Formula & System & Theory & Remark & Result \\
\hline
Al diffusion along the Σ11 (113)[1-10] symmetric tilt grain boundary in bcc Mo & - & RPBE & the same calculation in r2SCAN missed its lab check & segregation energy from its most stable site in bulk Mo (negative if bound) -0.38 eV \\
adsorbate-free cubic-phase TaN(100) with structural distortion & surface N atom (bonded to 5 Ta, and to Si of the adsorbate; 0.6 Å below the adsorbate-free surface's top heavy atom) beside intact adsorbed Si2H6, adsorption density 0.65 nm⁻² & r2SCAN+rVV10 & the thin slab distorts; the surface is metastable, as it has a lower form; at best metastable, as a reacted form is lower & shortest bond length N-Ta 2.24 Å; longest bond length N-Ta 2.45 Å; bond length N-Si (to the adsorbate) 1.75 Å \\